formula	system	theory	remark	result
splitting of surface-bound BBr into adsorbed boron and bromine atoms on Mo(110)	-	harmonic transition-state theory on RPBE//rev-vdW-DF2	-	log10 k_f(200 °C) in s⁻¹ 10.2; log10 k_f(300 °C) in s⁻¹ 10.5; log10 k_f(400 °C) in s⁻¹ 10.8; log10 of the reverse rate constant in s⁻¹ at 300 °C, per site at unit coverages 4.5
the reaction CH3C(CH2)O* → CH3C(CH)O* + H* on Cu(111)	-	harmonic transition-state theory on r2SCAN+rVV10//rev-vdW-DF2	the same calculation in rev-vdW-DF2 missed its lab check on barriers	log10 k_f(200 °C) in s⁻¹ 2.9; log10 k_f(300 °C) in s⁻¹ 4.7; log10 k_f(400 °C) in s⁻¹ 5.9; log10 of the reverse rate constant in s⁻¹ at 300 °C, per site at unit coverages 6.4
CH3N(C)CH2CNCH3* + O* → CH3N(C)CH2CNCH2* + OH* on Ni(111)	-	harmonic transition-state theory on r2SCAN+rVV10//rev-vdW-DF2	the same calculation in rev-vdW-DF2 missed its lab check on barriers	common logarithm of the rate constant of the forward reaction in s⁻¹ per site, at 200 °C and unit coverages 2.5; common logarithm of the rate constant of the forward reaction in s⁻¹ per site, at 300 °C and unit coverages 4.3; common logarithm of the rate constant of the forward reaction in s⁻¹ per site, at 400 °C and unit coverages 5.5; log10 of the reverse rate constant in s⁻¹ at 300 °C, per site at unit coverages 8.7
AlCl* → Al* + Cl* on Al-terminated Al3Ta(110)	-	harmonic transition-state theory on optB88-vdW//rev-vdW-DF2	the same calculation in rev-vdW-DF2 missed its lab check on barriers; the saddle is mainly another motion than the bond's breaking	log10 k_f(200 °C) in s⁻¹ 11.0; log10 k_f(300 °C) in s⁻¹ 11.3; log10 k_f(400 °C) in s⁻¹ 11.5; log10 of the reverse rate constant in s⁻¹ at 300 °C, per site at unit coverages 8.9; common logarithm of the reaction probability per molecule striking the surface from the gas at 300 °C 0.0
MoH2* → MoH* + H* on the Si-terminated Mo5Si3(110) surface	-	harmonic transition-state theory on optB88-vdW//rev-vdW-DF2	the same calculation in rev-vdW-DF2 missed its lab check on barriers	log10 k_f(200 °C) in s⁻¹ 12.8; log10 k_f(300 °C) in s⁻¹ 12.9; log10 k_f(400 °C) in s⁻¹ 12.9; log10 of the reverse rate constant in s⁻¹ at 300 °C, per site at unit coverages 12.6
COH(a) → OH(a) + C(a), RhAl(110), Al/Rh termination	-	harmonic transition-state theory on rev-vdW-DF2	this method missed its lab check on barriers	log10 k_f(200 °C) in s⁻¹ 2.6; log10 k_f(300 °C) in s⁻¹ 4.3; log10 k_f(400 °C) in s⁻¹ 5.6; log10 of the reverse rate constant in s⁻¹ at 300 °C, per site at unit coverages 6.6
the reaction CH3NH* → CH3* + NH* on Ni/Si-terminated NiSi(010) (axes b < a < c)	-	harmonic transition-state theory on r2SCAN+rVV10//rev-vdW-DF2	the same calculation in rev-vdW-DF2 missed its lab check on barriers	log10 k_f(200 °C) in s⁻¹ -6.0; log10 k_f(300 °C) in s⁻¹ -2.7; log10 k_f(400 °C) in s⁻¹ -0.3; log10 of the reverse rate constant in s⁻¹ at 300 °C, per site at unit coverages -12.8
dissociation of adsorbed SiH2 into adsorbed SiH and H on Co/Si-terminated CoSi(100) at a preadsorbed Si coverage of 12.8 nm⁻²	surface cell area 1.17 nm²	harmonic transition-state theory on r2SCAN+rVV10//rev-vdW-DF2	the same calculation in rev-vdW-DF2 missed its lab check on clean surfaces' barriers; the surface itself rearranges; the slab's lower magnetic state isn't used	log10 k_f(200 °C) in s⁻¹ 1.9; log10 k_f(300 °C) in s⁻¹ 3.8; log10 k_f(400 °C) in s⁻¹ 5.2
dissociation of adsorbed CHCHCHCC into adsorbed C2H2 and CHCC on the Si-terminated NbSi2(10-12) surface	-	harmonic transition-state theory on optB88-vdW//rev-vdW-DF2	the same calculation in rev-vdW-DF2 missed its lab check on barriers; the barrier may be far too high, as the path may not begin at the reactant's lowest pose	log10 k_f(200 °C) in s⁻¹ -3.8; log10 k_f(300 °C) in s⁻¹ -0.7; log10 k_f(400 °C) in s⁻¹ 1.4
MoOI* → MoI* + O* on the Si-terminated Mo3Si(110) surface	-	harmonic transition-state theory on rev-vdW-DF2	this method missed its lab check on barriers	log10 k_f(200 °C) in s⁻¹ 2.3; log10 k_f(300 °C) in s⁻¹ 4.2; log10 k_f(400 °C) in s⁻¹ 5.5; log10 of the reverse rate constant in s⁻¹ at 300 °C, per site at unit coverages 8.2
splitting of surface-bound MoO2(NH2)Br2 into surface-bound MoO2(NH)Br2 and one hydrogen adatom on the (001) face of beta-Mo2N terminated by molybdenum and nitrogen	-	harmonic transition-state theory on r2SCAN+rVV10//rev-vdW-DF2	the same calculation in rev-vdW-DF2 missed its lab check on barriers	log10 k_f(200 °C) in s⁻¹ -3.8; log10 k_f(300 °C) in s⁻¹ -0.8; log10 k_f(400 °C) in s⁻¹ 1.3; log10 of the reverse rate constant in s⁻¹ at 300 °C, per site at unit coverages 2.1
CH3C(ads) → CH3(ads) + C(ads) on Ru(10-11)	-	harmonic transition-state theory on RPBE//rev-vdW-DF2	-	log10 k_f(200 °C) in s⁻¹ -0.9; log10 k_f(300 °C) in s⁻¹ 1.6; log10 k_f(400 °C) in s⁻¹ 3.3; log10 of the reverse rate constant in s⁻¹ at 300 °C, per site at unit coverages 2.1
reaction Ir(cod)(Cp)* + O* → Ir(Cp)* + cyclo[CH(O)CH2CH2CHCHCH2CH2CH]* on Ir(111)	cod: 1,5-cyclooctadiene	harmonic transition-state theory on r2SCAN+rVV10//rev-vdW-DF2	the same calculation in rev-vdW-DF2 missed its lab check on barriers; the path may rise further; only an estimate, as no saddle converged	common logarithm of the rate constant of the forward reaction in s⁻¹ per site, at 200 °C and unit coverages 10.3; common logarithm of the rate constant of the forward reaction in s⁻¹ per site, at 300 °C and unit coverages 10.8; common logarithm of the rate constant of the forward reaction in s⁻¹ per site, at 400 °C and unit coverages 11.1; log10 of the reverse rate constant in s⁻¹ at 300 °C, per site at unit coverages -8.2
splitting of surface-bound AlCl into adsorbed aluminum and chlorine atoms on Rh(211)	-	harmonic transition-state theory on rev-vdW-DF2	this method missed its lab check on barriers	log10 k_f(200 °C) in s⁻¹ 7.9; log10 k_f(300 °C) in s⁻¹ 8.6; log10 k_f(400 °C) in s⁻¹ 9.2; log10 of the reverse rate constant in s⁻¹ at 300 °C, per site at unit coverages 8.5; common logarithm of the reaction probability per molecule striking the surface from the gas at 300 °C 0.0
reaction AlH3(N(CH3)3)* → AlH3* + N(CH3)3* on Al/Sc-terminated Al3Sc(111) precovered with 10.3 Sc per nm²	surface cell area 1.16 nm²	harmonic transition-state theory on optB88-vdW//rev-vdW-DF2	the same calculation in rev-vdW-DF2 missed its lab check on clean surfaces' barriers; it may split as it lands; may be too fast, as any rise to the separated fragments isn't counted; further bonds break past the saddle	log10 k_f(200 °C) in s⁻¹ 8.8; log10 k_f(300 °C) in s⁻¹ 9.7; log10 k_f(400 °C) in s⁻¹ 10.4
the reaction Al(CH3)ClI* → Al(CH3)Cl* + I* on Al-terminated θ-CuAl2(001)	-	harmonic transition-state theory on RPBE//rev-vdW-DF2	-	log10 k_f(200 °C) in s⁻¹ 10.8; log10 k_f(300 °C) in s⁻¹ 11.2; log10 k_f(400 °C) in s⁻¹ 11.4; log10 of the reverse rate constant in s⁻¹ at 300 °C, per site at unit coverages 11.6; common logarithm of the reaction probability per molecule striking the surface from the gas at 300 °C 0.0
Si3H8* → SiH3SiHSiH3* + H* on the Si-terminated TaSi2(10-12) surface	-	harmonic transition-state theory on optB88-vdW//rev-vdW-DF2	the same calculation in rev-vdW-DF2 missed its lab check on barriers; the barrier may be too low, as DFT didn't follow the whole path; it probably has a faster way to split	log10 k_f(200 °C) in s⁻¹ 10.5; log10 k_f(300 °C) in s⁻¹ 11.2; log10 k_f(400 °C) in s⁻¹ 11.6; common logarithm of the reaction probability per molecule striking the surface from the gas at 300 °C 0.0
TaN(10-11) surface reaction Ta(NH2)Br3* → Ta(NH)Br3* + H* (ε phase, N-terminated slab)	-	harmonic transition-state theory on rev-vdW-DF2	this method missed its lab check on barriers	log10 k_f(200 °C) in s⁻¹ 4.7; log10 k_f(300 °C) in s⁻¹ 6.2; log10 k_f(400 °C) in s⁻¹ 7.2; log10 of the reverse rate constant in s⁻¹ at 300 °C, per site at unit coverages -3.6
WCl2* + H* → WCl* + HCl* on W(110)	-	harmonic transition-state theory on r2SCAN+rVV10//rev-vdW-DF2	the same calculation in rev-vdW-DF2 missed its lab check on barriers; only an estimate, as no saddle converged	common logarithm of the rate constant of the forward reaction in s⁻¹ per site, at 200 °C and unit coverages -16.5; common logarithm of the rate constant of the forward reaction in s⁻¹ per site, at 300 °C and unit coverages -10.9; common logarithm of the rate constant of the forward reaction in s⁻¹ per site, at 400 °C and unit coverages -6.9; log10 of the reverse rate constant in s⁻¹ at 300 °C, per site at unit coverages 9.8
CNH* dissociation to CN* + H* at the (0001) surface of cobalt	-	harmonic transition-state theory on r2SCAN+rVV10//rev-vdW-DF2	the same calculation in rev-vdW-DF2 missed its lab check on barriers	log10 k_f(200 °C) in s⁻¹ 8.2; log10 k_f(300 °C) in s⁻¹ 9.0; log10 k_f(400 °C) in s⁻¹ 9.5; log10 of the reverse rate constant in s⁻¹ at 300 °C, per site at unit coverages 3.0
reaction C6H6* → cyclo[CCHCHCHCHCH]* + H* on Al-terminated Al3Ti(110)	-	harmonic transition-state theory on rev-vdW-DF2	this method missed its lab check on barriers	log10 k_f(200 °C) in s⁻¹ -0.9; log10 k_f(300 °C) in s⁻¹ 1.4; log10 k_f(400 °C) in s⁻¹ 3.1; log10 of the reverse rate constant in s⁻¹ at 300 °C, per site at unit coverages 5.0; common logarithm of the reaction probability per molecule striking the surface from the gas at 300 °C -9.6
reaction Ti(N(CH3)2)3(Cp)* + H* → Ti(N(CH3)2)2(Cp)* + HN(CH3)2* on Si-terminated C49-TiSi2(021) (axes a < c < b)	-	harmonic transition-state theory on rev-vdW-DF2	this method missed its lab check on barriers; the saddle is only one stage's, and another may be higher; DFT didn't follow the whole path	common logarithm of the rate constant of the forward reaction in s⁻¹ per site, at 200 °C and unit coverages -0.7; common logarithm of the rate constant of the forward reaction in s⁻¹ per site, at 300 °C and unit coverages 1.6; common logarithm of the rate constant of the forward reaction in s⁻¹ per site, at 400 °C and unit coverages 3.3; log10 of the reverse rate constant in s⁻¹ at 300 °C, per site at unit coverages -5.5
SiCl2* dissociation to SiCl* + Cl* over Si-terminated TiSi(210) (lattice constants b < c < a)	-	harmonic transition-state theory on r2SCAN+rVV10//rev-vdW-DF2	the same calculation in rev-vdW-DF2 missed its lab check on barriers	log10 k_f(200 °C) in s⁻¹ 10.4; log10 k_f(300 °C) in s⁻¹ 10.8; log10 k_f(400 °C) in s⁻¹ 11.1; log10 of the reverse rate constant in s⁻¹ at 300 °C, per site at unit coverages 10.8; common logarithm of the reaction probability per molecule striking the surface from the gas at 300 °C 0.0
the reaction Ti(CH3CH(CH3)O)(NH2)* → Ti(NH2)* + CH3CH(CH3)O* on N/Ti-terminated TiN(100)	-	harmonic transition-state theory on rev-vdW-DF2	this method missed its lab check on barriers; the saddle has no imaginary mode on a rigid slab	log10 k_f(200 °C) in s⁻¹ -11.1; log10 k_f(300 °C) in s⁻¹ -7.0; log10 k_f(400 °C) in s⁻¹ -4.2; log10 of the reverse rate constant in s⁻¹ at 300 °C, per site at unit coverages 8.3
dissociation of adsorbed SiH2N(CH3)2 into adsorbed N(CH3)2 and SiH2 on the Si-terminated NiSi2(111) surface	-	harmonic transition-state theory on rev-vdW-DF2	this method missed its lab check on barriers	log10 k_f(200 °C) in s⁻¹ 10.6; log10 k_f(300 °C) in s⁻¹ 11.1; log10 k_f(400 °C) in s⁻¹ 11.5; log10 of the reverse rate constant in s⁻¹ at 300 °C, per site at unit coverages 9.5
SiBrCl2* dissociation to SiBrCl* + Cl* over the hexagonal MoSi2(10-11) surface with Si termination	-	harmonic transition-state theory on RPBE//rev-vdW-DF2	the surface itself rearranges	log10 k_f(200 °C) in s⁻¹ 7.0; log10 k_f(300 °C) in s⁻¹ 8.0; log10 k_f(400 °C) in s⁻¹ 8.8; log10 of the reverse rate constant in s⁻¹ at 300 °C, per site at unit coverages 3.3